Computed values

crystal & space group & functional & result \\
\hline
MgPtTeO6 & P-31c, no. 163 & HSE06 hybrid DFT & calculated direct band gap 4.04 eV; calculated band-gap energy (incl. SOC) 3.97 eV; calculated SOC-corrected minimum direct gap 4.05 eV \\
Ca2Ag3TaO6 & C2/m, no. 12 & r2SCAN meta-GGA & conduction-band effective mass normal to the (001) plane 0.27 m_e; conduction-band effective mass along b 1.1 m_e; electron effective mass along a 1.2 m_e \\